Calculated properties

LAK on r2SCAN geometries predicts that a Ga atom (bonded to 4 O at 1.84 to 1.89 Å) in a-In–Ga–Zn–O with cation ratio In:Ga:Zn = 1:1:2 (pristine structure from quench run 5) (remark: such values missed their lab check; a learned potential made the glass) has a quadrupole coupling C_Q of ⁷¹Ga of -8.7 MHz.
rev-vdW-DF2//r2SCAN+rVV10 predicts that the etch step Cl2(g) → Cl (on 1 Al) + Cl (on 1 O) (Cl2 breaking its Cl-Cl bond) on bare α-Al2O3(0001) (1.37 nm² cell) (remark: not checked against measurements) has an activation barrier (from the adsorbed state) of 0.40 eV, a transition-state energy (relative to the separated reactants) of -0.23 eV and a reverse barrier of 0.53 eV.
ωB97M-V without VV10//ωB97X-D3(BJ) gives gaseous RuF(CO)4 (name: tetracarbonylfluororuthenium) (remark: not checked against measurements) a mean static electronic polarizability of 14.3 Å³.
LAK on r2SCAN geometries gives titanium-doped P6₃mc ZnO with 2.08% substitution on the zinc sublattice (8.8×10²⁰ dopant atoms/cm³) (neutral dopants arranged periodically, fixed undoped r2SCAN cell, without spin-orbit interaction) (remark: the same calculation in HSE06 missed its lab check) an optical effective mass along c (undoped host with as many electrons in rigid bands) of 0.508 m_e and an optical effective mass perpendicular to c (undoped host with as many electrons in rigid bands) of 0.526 m_e.
PBE0-D3(BJ)/SMD//B3LYP-D4 with no outer waters predicts that [Au(H₂O)₂]⁺(aq) + NO₃⁻(aq) ⇌ [Au(NO₃)(H₂O)](aq) + H₂O (ligand, in any protonation state: nitrate) (remark: the same calculation in ωB97M-V/SMD missed its lab check; the method's mean absolute error on like measurements is 8.8 log units) has a log10 of the binding constant at 25 °C of 3.4.
DFT (r2SCAN) predicts that a Ga atom (with a share of the trapped electrons; neighbours O at 1.84, 1.97 and 2.02 Å; nearest metal Zn at 2.58 Å; 1.48 Å from the defect) at an O vacancy holding one H (charge -1; as H on metal; the missing O was bonded to 1 In and 2 Ga; nearest metals Ga at 1.5 Å, Zn at 1.6 Å, Zn at 2.3 Å, Ga at 2.5 Å and Ga at 3.0 Å) in amorphous InGaZnO4 (remark: a learned potential made the glass; metals trap two of the electrons, and in HSE06 such forms are almost never as stable as charge +1) has a gain of s electrons in the atom's sphere (relative to the same atom without the defect) of 0.13.
r2SCAN+rVV10 predicts that the band of the Si-O stretch of OH bonded to Si (mixed with the bend of OH bonded to Si; motion of the slab's own bonds; the lower in wavenumber of 2 such; 4 modes per cell) on Si0.5Ge0.5(100), with OH on each dimer's Si and H on its Ge, on alternate sides of the row (cell area 1.2 nm²) (remark: one random arrangement of the alloy) has a harmonic wavenumber of the band's lowest mode of 792 cm-1, a harmonic wavenumber of the band's highest mode of 818 cm-1, a harmonic wavenumber (as seen by a field normal to the surface) of 817 cm-1 and a harmonic wavenumber (as seen by a field parallel to the surface) of 803 cm-1.
r2SCAN with semicore states gives an In atom (bonded to 6 O at 2.08 to 2.31 Å) in amorphous In-Ga-O with In:Ga = 2:1 (pristine structure from quench run 1) (remark: such values missed their lab check, which had only other elements; a learned potential made the glass) a quadrupole coupling C_Q of ¹¹⁵In of -138 MHz.